Calculated properties

We ran B2GP-PLYP-D3(BJ)//ωB97X-D3(BJ) on the gas-phase ion-pair formation e⁻ + InMe(NCO) → InMe⁺ + NCO⁻ + e⁻ (remark: not checked against measurements) and found that its thermodynamic threshold energy at 0 K is 6.42 eV.
We ran B2GP-PLYP-D3(BJ)//ωB97X-D3(BJ) on the gas-phase dissociative electron attachment e⁻ + Mo(CO)2(PMe3) → Mo(CO)(PMe3)⁻ + CO (remark: not checked against measurements; a ground state's spin is unsure) and found that its thermodynamic threshold energy at 0 K is 2.32 eV.
When the gas-phase ion-pair formation e⁻ + Mo(iPrCp)2 → Mo(iPrCp)⁺ (rearranged) + iPrCp⁻ + e⁻ is calculated with B2GP-PLYP-D3(BJ)//ωB97X-D3(BJ) (remark: not checked against measurements), the thermodynamic threshold energy at 0 K is 9.39 eV.
We ran r2SCAN-D4//ωB97X-D3(BJ) on the gas-phase ion-pair formation e⁻ + Al(SiMe3)Cl2 → AlCl2⁻ + SiMe3⁺ + e⁻ (remark: not checked against measurements) and found that its thermodynamic threshold energy at 0 K is 7.05 eV.
When the gas-phase dissociative electron attachment e⁻ + TiF2(NMe2) → TiF(NMe2)⁻ + F is calculated with r2SCAN-D4//ωB97X-D3(BJ) (remark: not checked against measurements), the thermodynamic threshold energy at 0 K is 6.20 eV.
We ran r2SCAN-D4//ωB97X-D3(BJ) on the electron-induced heterolytic cleavage CH2CHO → C2H3⁺ + O⁻ in the gas phase (parent molecule: vinoxy radical) (remark: not checked against measurements) and found that its thermodynamic threshold energy at 0 K is 12.81 eV.
We ran B2GP-PLYP-D3(BJ)//ωB97X-D3(BJ) on the gas-phase ion-pair formation e⁻ + Au(CO) → Au⁻ + CO⁺ + e⁻ (remark: not checked against measurements) and found that its thermodynamic threshold energy at 0 K is 12.52 eV.
When the gas-phase ion-pair formation e⁻ + GeH2(iBu) → GeH2⁻ + iBu⁺ (rearranged) + e⁻ is calculated with CCSD(T)//ωB97X-D3(BJ) (remark: not checked against measurements), the thermodynamic threshold energy at 0 K is 7.60 eV.
When the gas-phase dissociative ionization e⁻ + GeFI2 → GeFI⁺ + I + 2 e⁻ is calculated with ωB97M-V//ωB97X-D3(BJ) (remark: not checked against measurements), the thermodynamic threshold energy at 0 K is 9.99 eV.
When the ionizing electron–SiCl3(OH) collision in the gas phase that yields the SiCl3 cation, a neutral OH fragment and 2 free electrons is calculated with PBE0-D3(BJ)//ωB97X-D3(BJ) (remark: not checked against measurements), the thermodynamic threshold energy at 0 K is 13.23 eV.
We ran ωB97M-V//ωB97X-D3(BJ) on the gas-phase ion-pair formation e⁻ + SnMe(OH)2 → Sn(OH)2⁻ + CH3⁺ + e⁻ (remark: not checked against measurements) and found that its thermodynamic threshold energy at 0 K is 10.01 eV.
When W(CF3)Cl4⁺ formation from gas-phase W(CF3)Cl5 (e⁻ + W(CF3)Cl5 → W(CF3)Cl4⁺ + Cl + 2e⁻) is calculated with PBE0-D3(BJ)//ωB97X-D3(BJ) (remark: not checked against measurements), the thermodynamic threshold energy at 0 K is 10.61 eV.
We ran r2SCAN-D4//ωB97X-D3(BJ) on the gas-phase dissociative ionization e⁻ + Si(OSiH3) → Si⁺ + SiH3O + 2 e⁻ (remark: not checked against measurements) and found that its thermodynamic threshold energy at 0 K is 13.33 eV.
We ran PBE0-D3(BJ)//ωB97X-D3(BJ) on dissociative electron attachment to gas-phase PbO yielding O⁻ and Pb (remark: not checked against measurements; an atom's spin-orbit lowering may be too small) and found that its thermodynamic threshold energy at 0 K is 2.46 eV.
When the gas-phase ion-pair formation e⁻ + InFCl → InF⁺ + Cl⁻ + e⁻ is calculated with ωB97M-V//ωB97X-D3(BJ) (remark: not checked against measurements), the thermodynamic threshold energy at 0 K is 8.16 eV.
When the reaction Co(NH2)2(g) + e⁻ → Co(NH2)⁻(g) + NH2(g) is calculated with PBE0-D3(BJ)//ωB97X-D3(BJ) (remark: not checked against measurements), the thermodynamic threshold energy at 0 K is 2.60 eV.
When the electron-induced heterolytic cleavage NI2 → NI⁺ + I⁻ in the gas phase is calculated with PBE0-D3(BJ)//ωB97X-D3(BJ) (remark: not checked against measurements), the thermodynamic threshold energy at 0 K is 8.25 eV.
We ran ωB97M-V//ωB97X-D3(BJ) on the gas-phase electron-impact dissociative ionization W(C6H6) + e⁻ → W⁺ + C6H6 + 2e⁻ (remark: not checked against measurements; a ground state's spin is unsure) and found that its thermodynamic threshold energy at 0 K is 9.52 eV.
When the gas-phase dissociative electron attachment e⁻ + WF6(NHMe2) → WF5(NHMe2) + F⁻ is calculated with ωB97M-V//ωB97X-D3(BJ) (remark: not checked against measurements), the thermodynamic threshold energy at 0 K is 0.46 eV.
We ran B2GP-PLYP-D3(BJ)//ωB97X-D3(BJ) on the gas-phase ion-pair formation e⁻ + Hf(OtBu)4 → Hf(OtBu)3⁺ + OtBu⁻ + e⁻ (remark: not checked against measurements) and found that its thermodynamic threshold energy at 0 K is 9.09 eV.
We ran CCSD(T)//ωB97X-D3(BJ) on the electron-induced heterolytic cleavage NiBr(NH2) → Ni(NH2)⁺ + Br⁻ in the gas phase (remark: not checked against measurements) and found that its thermodynamic threshold energy at 0 K is 7.99 eV.
We ran CCSD(T)//ωB97X-D3(BJ) on the gas-phase dissociative ionization e⁻ + n-Si4H10 → SiH3SiH2SiH2SiH2 + H⁺ + 2 e⁻ (parent molecule: tetrasilane) (remark: not checked against measurements) and found that its thermodynamic threshold energy at 0 K is 17.36 eV.
When the gas-phase dissociative ionization e⁻ + SnMe2F → SnMe2 + F⁺ + 2 e⁻ is calculated with B2GP-PLYP-D3(BJ)//ωB97X-D3(BJ) (remark: not checked against measurements), the thermodynamic threshold energy at 0 K is 21.34 eV.
We ran ωB97M-V//ωB97X-D3(BJ) on the gas-phase dissociative ionization e⁻ + SiI(OMe)2 → Si(OMe)2 + I⁺ + 2 e⁻ (remark: not checked against measurements) and found that its thermodynamic threshold energy at 0 K is 11.42 eV.
When the gas-phase reaction e + MoCl3(NH2) → MoCl2(NH2) + Cl⁺ + 2e is calculated with PBE0-D3(BJ)//ωB97X-D3(BJ) (remark: not checked against measurements), the thermodynamic threshold energy at 0 K is 16.35 eV.
We ran PBE0-D3(BJ)//ωB97X-D3(BJ) on the gas-phase dissociative ionization e⁻ + SiMe2(NiPr2) → SiMe2 + NiPr2⁺ (rearranged) + 2 e⁻ (remark: not checked against measurements) and found that its thermodynamic threshold energy at 0 K is 8.01 eV.
We ran CCSD(T)//ωB97X-D3(BJ) on the gas-phase dissociative ionization e⁻ + RuI(CO)3 → Ru(CO)3 + I⁺ + 2 e⁻ (remark: not checked against measurements; includes a large, rough spin-orbit shift) and found that its thermodynamic threshold energy at 0 K is 12.66 eV.
When the gas-phase dissociative electron attachment e⁻ + TiH3(SH) → TiH3 + SH⁻ is calculated with PBE0-D3(BJ)//ωB97X-D3(BJ) (remark: not checked against measurements), the thermodynamic threshold energy at 0 K is 1.01 eV.
We ran r2SCAN-D4//ωB97X-D3(BJ) on the electron-induced heterolytic cleavage CHF2CF2CHF2 → CHF2CF2CF2⁺ + H⁻ in the gas phase (parent molecule: 1,1,2,2,3,3-hexafluoropropane) (remark: not checked against measurements) and found that its thermodynamic threshold energy at 0 K is 12.35 eV.
When the gas-phase dissociative electron attachment e⁻ + InMe(OtBu) → In(OtBu)⁻ + CH3 is calculated with r2SCAN-D4//ωB97X-D3(BJ) (remark: not checked against measurements), the thermodynamic threshold energy at 0 K is 0.34 eV.
When Si(OH)3⁺ formation from gas-phase SiH(OH)3 (e⁻ + SiH(OH)3 → Si(OH)3⁺ + H + 2e⁻) is calculated with r2SCAN-D4//ωB97X-D3(BJ) (remark: not checked against measurements), the thermodynamic threshold energy at 0 K is 10.74 eV.
When the gas-phase negative-ion formation process SiI + e⁻ → I + Si⁻ is calculated with ωB97M-V//ωB97X-D3(BJ) (remark: not checked against measurements), the thermodynamic threshold energy at 0 K is 1.71 eV.